DFT results

1. Zn$_3$Mg$_3$S$_5$Se in Cm: PBEsol conduction-band effective mass 0.20 m_0
2. ReTl$_2$Br$_6$ in C2/m, ultrathin sheet, 2-layer stack: SCAN (remark: not the ground state) conduction-band effective mass 0.85 m_0
3. LiCuAl2Se4 in I-42m: r2SCAN conduction-band effective mass 0.21 m_0
4. ReAgKBr$_5$Cl in P1: r2SCAN (remark: doubtful) conduction-band effective mass 1.56 m_0
5. Ga$_3$In$_3$PAs$_5$ in P1: r2SCAN conduction-band effective mass 0.04 m_0
6. AlGaNP in Pmc2$_1$: OFR2 (remark: doubtful: the gap is so narrow that the bands may be inverted) conduction-band effective mass 0.26 m_0
7. Zn$_3$As$_2$O$_6$ in P2$_1$/c: TM conduction-band effective mass 0.95 m_0
8. Mg2MnGaN4 in Pmn21: MS1 conduction-band effective mass 0.98 m_0
9. Sn$_3$HfS$_4$Se$_4$ in Cm: rVV10 (remark: doubtful: the gap is so narrow that the bands may be inverted) conduction-band effective mass 0.42 m_0
10. ordered Ba$_{0.5}$Sr$_{0.5}$Bi$_2$O$_4$ in Cm: rev-vdW-DF2 conduction-band effective mass 0.45 m_0
11. Cs2SnBr3ClI2 in Fmm2: PBEsol conduction-band effective mass 0.30 m_0
12. BaMgY2O5 in Immm: r2SCAN conduction-band effective mass 0.73 m_0
13. γ-PdCl$_2$ in P2$_1$/c: r2SCAN+rVV10 conduction-band effective mass 0.63 m_0
14. Ag4Hg2Sn2SOTe6 in Cm: r2SCAN (remark: doubtful: the gap is so narrow that the bands may be inverted) conduction-band effective mass 0.07 m_0
15. BeK$_2$Rb$_2$As$_2$ in R-3m: r2SCAN+D4+SOC conduction-band effective mass 0.28 m_0
16. PbCs$_2$SbH in P2$_1$/m: r2SCAN+rVV10 conduction-band effective mass 0.19 m_0